First-principles data

[DFT (LDA)] Cu2Se3 (#166): density of states within about 0.2 eV of the Fermi energy = 0.555 states/eV per atom
[DFT (r2SCAN)] CoNiAgAl3 (#99): net magnetization = 0.11 μB per atom
[DFT (PBEsol)] Au3VSSe3 (#160): lowest optical phonon frequency at Γ (imaginary shown as negative) = 31.62 cm⁻¹
[DFT (PBEsol)] CdSnP2 (Amm2) (remark: doubtful: it relaxed to a cell whose proportions differ from the given one's by over 8%): formation energy from the elements = -0.01 eV/atom; vs lab value: CdSnP2 (I-42d): formation enthalpy -89.8 kJ/mol
[DFT (r2SCAN)] TiNiAl4 (#13): average volume per atom = 14.5 Å³ per atom
[SCAN+rVV10] Fe3Au2 (P4/mmm): density of states within about 0.2 eV of the Fermi energy = 0.681 states/eV per atom, spin polarisation near the Fermi level = -57.81 %, largest local spin magnetic moment μ_spin = 3.165 μB
[DFT (LDA)] gray As, (0001) biaxial strain, ε = -1.2% (remark: without LO-TO splitting): maximum zone-center phonon frequency (no LO-TO splitting) = 237 cm⁻¹; vs lab value: unstrained As (R-3m): highest zone-centre phonon 257 cm⁻¹ (A1g mode, crystalline arsenic, Raman)
[vdW-DF-cx] KLaSn2O6 (P4/mmm), +2.4% uniaxial strain along [100]: total energy per atom referenced to zero strain = 5.972 meV/atom, uniaxial stress σ (positive in tension) = 5.648 GPa